Calculated properties

tetragonal ThRhGe$_{3}$ in No. 107 was studied in r2SCAN, where its magnetic moment equals 0.00 μB/atom.